Computed values

Q: What does DFT (r2SCAN) give for BaAuGe2 [Cmcm]?
A: The 400–700 nm absorption cross section per volume of a sphere in water in the small-particle limit is 19 μm²/μm³ and the 700–1350 nm absorption cross section per volume of a sphere in water in the small-particle limit is 7.5 μm²/μm³.

Task: estimate the r2SCAN+rVV10 result for Bi10Se3 [R-3m].
Answer: spectral reflectance R(λ) at 450 nm 69 %, spectral reflectance R(λ) at 550 nm 65 %, spectral reflectance R(λ) at 633 nm 60 % and spectral reflectance R(λ) at 650 nm 60 %

Q: What does DFT (r2SCAN) give for Rb₃AgZn₂F₉ [P3̄m1, #164]?
A: The distance between the nearest zinc and fluorine atoms is 2.01 Å, the distance between the nearest silver and fluorine atoms is 2.23 Å and the distance between the nearest rubidium and fluorine atoms is 2.94 Å.

Q: What does r2SCAN+rVV10 give for Cs₂Rb₂OCl₂ [I4/mmm, #139]?
A: The principal EFG component V_zz at the Cs site is -16.9 ×10²¹ V/m², the asymmetry parameter η of the Cs EFG tensor is 0.00, the magnitude of the Cs quadrupole coupling constant is 1.40 MHz, the highest nuclear quadrupole resonance frequency of cesium is 0.300 MHz, the principal EFG component V_zz at the Rb site is -19.3 ×10²¹ V/m² and the asymmetry parameter η of the Rb EFG tensor is 0.24.

Task: estimate the DFT (r2SCAN) result for the 193Ir Mössbauer spectrum of La₂Ir₃Sn₅ [Cmc2₁, #36].
Answer: ⟨δ⟩ relative to Ir metal -0.18 mm/s

Q: What does DFT (r2SCAN) give for Cu9ZnAl2 [P4/mmm]?
A: The unscreened Drude ħω_p is 8.39 eV, the lowest of the three principal unscreened plasma energies is 8.19 eV, the lowest bulk plasmon energy is 13.05 eV, the localised surface plasmon Q factor (−ε_1/ε_2) for 633 nm light is 4.4, the solar absorptance of an opaque sample is 20 % and the luminous transmittance T_lum for a 10 nm thin film is 55 %.

Q: What does DFT (r2SCAN) give for CaNi₂Ga₂ [I4/mmm, #139]?
A: The spectral reflectance R(λ) at 450 nm is 50 %, the spectral reflectance R(λ) at 550 nm is 53 %, the spectral reflectance R(λ) at 633 nm is 60 % and the spectral reflectance R(λ) at 650 nm is 61 %.

Q: What does DFT (r2SCAN) give for Pu2C3-type La₂C₃?
A: The spectral reflectance R(λ) at 450 nm is 23 %, the spectral reflectance R(λ) at 550 nm is 39 %, the spectral reflectance R(λ) at 633 nm is 45 % and the spectral reflectance R(λ) at 650 nm is 49 %.

Task: estimate the r2SCAN+rVV10 shifted to the HSE06 gap result for ZnInGaTe4 [I-4].
Answer: calculated absorption onset energy minus bandgap 0.06 eV, direct absorption edge (α = 10 μm⁻¹) 2.62 eV, direct absorption coefficient at 589 nm 2.5 per μm and ideal solar cell efficiency for a 0.5 μm thick absorber with direct absorption only 22.9 %

Q: What does DFT (r2SCAN) give for BaZnAl3 [I4mm]?
A: The n(Ba 5p) per atom summed over filled states is 5.9, the Ba 5p-band center vs. E_F (occupied states) is -13.26 eV, the n(Zn 3d) per atom summed over filled states is 9.9, the Zn 3d-band center vs. E_F (occupied states) is -7.37 eV, the n(Al 3p) per atom summed over filled states is 2.6 and the Al 3p-band center vs. E_F (occupied states) is -2.62 eV.

Task: estimate the DFT (r2SCAN) result for Ba₃HfTi₂O₉ [P3̄m1, #164].
Answer: avg. Bader vol. (Ba) 20.8 Å3, avg. Bader vol. (Hf) 9.7 Å3, avg. Bader vol. (Ti) 7.0 Å3 and avg. Bader vol. (O) 12.6 Å3

Q: What does r2SCAN+rVV10 give for Fr₂LiYbCl₆ [Fm3̄m, #225]?
A: The calculated E_g^dir is 0.63 eV and the calculated E_g (with SOC) is 0.47 eV.

Task: estimate the DFT (r2SCAN) result for the 99Ru Mössbauer spectrum of RbCuRuF₆ [C2/c, #15].
Answer: Ru Mössbauer isomer shift with respect to ruthenium metal -0.73 mm/s, nuclear quadrupole coupling constant of ruthenium -1.34 mm/s, principal EFG component V_zz at the Ru site -17.2 ×10²¹ V/m² and asymmetry parameter η of the Ru EFG tensor 0.59

Task: estimate the r2SCAN+rVV10 result for Ba₂Sn₂Sb₂P [C2/m, #12].
Answer: ΔH_f -0.72 eV/atom

Task: estimate the DFT (r2SCAN) result for PbMnPtO₆ [P3̄1c, #163].
Answer: conduction-band effective mass parallel to the ab plane 0.53 m_e and electron effective mass along the c axis 0.29 m_e

Task: estimate the DFT (r2SCAN) result for Ba₂Pt₂GaSn₃ [Cm, #8].
Answer: principal EFG component V_zz at the Ga site 7.85 ×10²¹ V/m², asymmetry parameter η of the Ga EFG tensor 0.04, magnitude of the Ga quadrupole coupling constant 32.5 MHz and highest nuclear quadrupole resonance frequency of gallium 16.2 MHz

Task: estimate the DFT (r2SCAN) result for Y₂CoZn [P4/mmm, #123].
Answer: ε_2^inter(0.5 eV) 43, ε_2^inter(0.75 eV) 44, ε_2^inter(1 eV) 24, ε_2^inter(1.25 eV) 19, ε_2^inter(1.5 eV) 13 and ε_2^inter(2 eV) 13

Task: estimate the DFT (r2SCAN) result for CaPtInSn [Amm2].
Answer: ε_2^inter(3 eV) 12 and ε_2^inter(5 eV) 6.2

Task: estimate the DFT (r2SCAN) result for CrNi₂Ir₂ [Immm, #71].
Answer: ΔH_f -0.06 eV/atom

Task: estimate the r2SCAN+U result for CaMn6SiO12 [I41/acd].
Answer: principal EFG component V_zz at the Ca site -2.75 ×10²¹ V/m², asymmetry parameter η of the Ca EFG tensor 0.95, magnitude of the Ca quadrupole coupling constant 2.71 MHz, highest nuclear quadrupole resonance frequency of calcium 0.524 MHz, principal EFG component V_zz at the Si site -0.24 ×10²¹ V/m² and asymmetry parameter η of the Si EFG tensor 0.00

Q: What does DFT (r2SCAN) give for TiCr₂Co₉ [R3m, #160]?
A: The ρλ product along the least favorable axis is 17.6 ×10⁻¹⁶ Ω m² and the spin polarization of the current is -1 %.

Q: What does DFT (r2SCAN) give for SrNi₃Zn₆ [R3m, #160]?
A: The 400–700 nm absorption cross section per volume of a sphere in water in the small-particle limit is 15 μm²/μm³ and the 700–1350 nm absorption cross section per volume of a sphere in water in the small-particle limit is 4.5 μm²/μm³.

Q: What does r2SCAN+rVV10 give for RbEuAsS3 [P21/c]?
A: The principal EFG component V_zz at the Rb site is 2.74 ×10²¹ V/m², the asymmetry parameter η of the Rb EFG tensor is 0.49, the magnitude of the Rb quadrupole coupling constant is 8.84 MHz, the highest nuclear quadrupole resonance frequency of rubidium is 4.59 MHz, the principal EFG component V_zz at the Eu site is 8.60 ×10²¹ V/m² and the asymmetry parameter η of the Eu EFG tensor is 0.70.

Task: estimate the r2SCAN+rVV10 result for C₄H₁₄Br₂N₂ [P2₁/c, #14].
Answer: effective mass of holes at 20° to the c-axis 1.1 m_e, hole effective mass at 20° from the normal to the bc plane 4.0 m_e and m_h* along b 4.8 m_e